DFT results

We ran HSE06 on Ga2Al2N3As in P3m1 (at 10 GPa) and found that its calculated bandgap energy is 0.00 eV.